DFT (PBE) run on AsGa4P2Sb in #8 finished: θD from elastic constants = 338.3 K
SevenNet-l3i5 (machine-learned potential) run on Cd2HgZnTe4 (cadmium mercury zinc telluride) in #156, P3m1 chemical order, 30% hetero-pairs finished: θD from elastic constants = 148.7 K
WC run on Na4HgAs2 (sodium mercury arsenide) in #166 finished: θD from elastic constants = 189.6 K
PBEsol+U run on Mg3Zn2CdSe6 (magnesium zinc cadmium selenide) in #157 finished: θD from elastic constants = 229.9 K
DFT (PBEsol) run on Ge7Sn in #8 finished: θD from elastic constants = 314.4 K
DFT (PBEsol) run on rock-salt indium nitride in #225 finished: θD from elastic constants = 498.4 K [experiment: InN (P63mc): Debye temperature = 660 K (calorimetric, fit over narrow temperature range, heat capacity Debye fit)]
optB88-vdW run on Mg3ZnSe4 (magnesium zinc selenide) in #123 finished: θD from elastic constants = 363.6 K
DFT (PBEsol) run on hexagonal close-packed aluminum finished: θD from elastic constants = 381.0 K [experiment: Al (Fm-3m): Debye temperature = 398 K (calorimetric, fitted to heat capacity curve)]